DFT results

At the PET-MAD level, the (001) surface of TmNiBN in P4/nmm shows an energy of the NH3 dissociation transition state, optimised and evaluated with a machine-learned interatomic potential of 0.29 eV, an adsorption energy of intact NH3 from a machine-learned potential, with geometries optimized by the same potential of -0.67 eV and a MLIP energy of adjacent coadsorbed NH3 fragments (MLIP-relaxed structures) of 0.23 eV.

According to PET-MAD, the AuLi2Na(111) surface in Fm-3m has an energy of the NH3 dissociation transition state, optimised and evaluated with a machine-learned interatomic potential of 0.68 eV, an adsorption energy of intact NH3 from a machine-learned potential, with geometries optimized by the same potential of -0.58 eV and a MLIP energy of adjacent coadsorbed NH3 fragments (MLIP-relaxed structures) of -0.88 eV.

At the PET-MAD level, the (111) surface of LiLaSnSb in P4/nmm shows an energy of the NH3 dissociation transition state, optimised and evaluated with a machine-learned interatomic potential of 0.10 eV, an adsorption energy of intact NH3 from a machine-learned potential, with geometries optimized by the same potential of -1.07 eV and a MLIP energy of adjacent coadsorbed NH3 fragments (MLIP-relaxed structures) of -0.69 eV.